Simulation summary

Pr3Ga3Ge2O10S3 (P-62c) / MS2 / ΔHf -2.20 eV atom⁻¹